Calculated properties

Crystal & Space group & Case & Functional & Result & experimental value \\
\hline
Mg2Ta2Mo3Si2N10 & C2/m, no. 12 & - & DFT (r2SCAN) & shear modulus 99 GPa; Young's modulus 241 GPa & - \\
HfPd2Au & I4/mmm, no. 139 & - & DFT (r2SCAN) & density 14.82 g/cm³; energy above competing phases 3 meV/atom; cohesive energy 5.26 eV/atom; states at Fermi level 0.30 per eV per atom & - \\
Ta2VSe2S4 & Cm, no. 8 & neutral missing vanadium atom & r2SCAN+rVV10 & change of the net moment by a vacancy 1 μB & - \\
VCoB & Pnma, no. 62 & face: (1 1 2) & a learned potential, on slabs that it relaxed and DFT didn't & mean surface energy of the equilibrium shape, from slabs that a learned potential relaxed and DFT didn't 3.44 J/m²; share of the equilibrium shape on its main form of face, from slabs that a learned potential relaxed and DFT didn't 28 %; flatness of the equilibrium shape, from slabs that a learned potential relaxed and DFT didn't 1.03; elongation of the equilibrium shape, from slabs that a learned potential relaxed and DFT didn't 1.01; sphericity of the equilibrium shape, from slabs that a learned potential relaxed and DFT didn't 0.96; share of the equilibrium shape on {112}, from slabs that a learned potential relaxed and DFT didn't 28 % & - \\
Zr2PbO & P-3m1, no. 164 & - & DFT (r2SCAN) & volume 19.7 Å³ per atom & - \\
GdSn22TaO48 & Cmm2 & - & r2SCANh & energy of formation -1.98 eV per atom & - \\
TbCu2Si2 & I4/mmm, no. 139 & (1 0 1) surface plane & DFT (r2SCAN) & work function 3.15 eV & - \\
SnIr2Te2S & P2_1, no. 4 & (0 0 1) surface plane & RPBE & adsorption energy of CO by RPBE -1.82 eV; adsorption energy of H2O by RPBE -0.35 eV; adsorption energy of CO less that of H2O by RPBE -1.47 eV & - \\
K2Zn2ThSe3S2 & Cmcm & - & DFT (r2SCAN) & energy of formation -1.47 eV per atom & - \\
CrVO4-type TlPO4 & - & - & r2SCAN+rVV10 & energy of formation -1.81 eV per atom & - \\
Ti4WGe5Sb5 & Fmmm & - & DFT (r2SCAN) & energy of formation -0.16 eV per atom & - \\
orthorhombic CaGeO3 perovskite & - & - & DFT (r2SCAN) & shear modulus 116 GPa; Young's modulus 292 GPa & shear modulus 109 GPa (perovskite, isotropic aggregate) \\
Sc4NiPd3 & Im-3m & (321) surface, no spin & DFT (r2SCAN) & surface energy 1.43 J/m² & - \\
Au17GaAl18S36 & P-6m2, no. 187 & - & B3LYP & energy of formation -0.92 eV per atom & - \\
Rb2Ta3Ru8In2Sn5 & P4/mmm, no. 123 & - & r2SCAN+rVV10 & bulk modulus 121 GPa & - \\
Pm30SnN30S & R-3, no. 148 & - & HSEsol & volume 16.2 Å³ per atom & - \\